Q: What does DFT-r2SCAN give for recoil-free γ-ray resonance absorption by iridium-193 in IrSrB (#64)?
A: The isomer shift against Ir metal (Ir) is 1.87 mm/s.

Q: What does DFT-r2SCAN give for PbAgNd (#186)?
A: The electrons per atom (filled shells, Pb 6p) is 3.2 and the band centre from the Fermi level (filled shells, Pb 6p) is -2.25 eV.

Q: What does DFT-r2SCAN give for Sn2Rh2La (#129) (remark: metallic, and in good metals electrons carry most of the heat)?
A: The electronic thermal conductivity by Wiedemann Franz at 300 K is 18 W/(m K), the bulk over shear modulus is 3.67, the longitudinal sound speed is 4.29 km/s, the transverse sound speed is 1.92 km/s, the mean sound speed is 2.16 km/s, the Debye temperature is 230 K and the minimum lattice thermal conductivity is 0.58 W/(m K).

Q: What does DFT-r2SCAN give for orthorhombic Al6Mn?
A: The largest spin moment within a sphere is 1.63 μB.

Task: estimate the DFT-HSE06 result for VAlLiF6 (#163).
Answer: sizes of the largest moments within atomic spheres (V) 2.29 μB

Task: estimate the DFT-r2SCAN result for Ga3AuSr4 (#25).
Answer: shear modulus 15.5 GPa, Young's modulus 40.3 GPa, Poisson ratio 0.30, density 5.10 g/cm³, hydrostatic bulk modulus 33.9 GPa and universal anisotropy index 0.64

Q: What does DFT-r2SCAN give for Ti10Si3As3 (P-62m)?
A: The resistivity times mean free path along worst axis is 41.3 ×10⁻¹⁶ Ω m².

Task: estimate the DFT-r2SCAN result for Zn3RhSr (#12).
Answer: volume 20.5 Å³ per atom

Q: What does DFT-r2SCAN give for Zn2Au4MgCa (#166)?
A: The electrons per atom (filled shells, Au 5d) is 9.8, the band centre from the Fermi level (filled shells, Au 5d) is -4.86 eV, the electrons per atom (filled shells, Zn 3d) is 10 and the band centre from the Fermi level (filled shells, Zn 3d) is -7.62 eV.

Q: What does DFT-r2SCAN give for La2MgIr2 (C2/c)?
A: The elastic constant (C44) is 28.6 GPa, the elastic constant (C55) is 34.6 GPa, the elastic constant (C66) is 33.2 GPa, the elastic constant (C15) is -10.8 GPa, the elastic constant (C25) is 13.0 GPa and the elastic constant (C35) is 5.8 GPa.

Task: estimate the r2SCAN+rVV10 result for Sr2Pd2As (C2/m).
Answer: interband ε2 (3 eV) 7.1 and interband ε2 (5 eV) 4.4

Task: estimate the r2SCAN+rVV10 result for Au2LaBaSb2 (#194).
Answer: permittivity at 633 nm (ε1) 7.6 and permittivity at 633 nm (ε2) 11